Simulation summary

clean RuAl(110) slab, surface Ru atom (bonded to 6 Al and 4 Ru, and to Cl of the adsorbate; 0.1 Å above the adsorbate-free surface's top heavy atom) beside intact adsorbed SiH3Cl, areal coverage of 1.00 per square nanometer by r²SCAN+rVV10 (remark: at best metastable, as a reacted form is lower) → shortest Ru-Al bond distance 2.58 angstrom, largest bonded Ru–Al distance 2.64 angstrom, minimum bond distance r_min(Ru–Ru) 3.00 angstrom, longest Ru–Ru bond 3.06 angstrom, bond length between surface Ru and adsorbate Cl 2.59 angstrom